{"compound": "hunchunite (Au2Pb)", "system": "+3.6% (110) biaxial strain", "method": "PBEsol", "remark": "without LO-TO splitting", "ω_max(Γ) [cm⁻¹]": 182}